{"formula": "Ta₂Ag₃W₃", "sg": "R-3m", "xc": "EAM (force field)", "remark": "doubtful: the cell and its end members may not have kept one structure", "energy of mixing from Ta5W3 and Ag5W3 in the Im-3m structure [meV/atom]": 119.4}